{"compound": "YInSe2", "space_group": "R-3m, no. 166", "method": "r2SCAN+rVV10", "crystallographic density Dx [g/cm3]": 5.36, "energy relative to competing phases [meV/atom]": 33, "cohesive energy of the solid [eV atom⁻¹]": 4.60}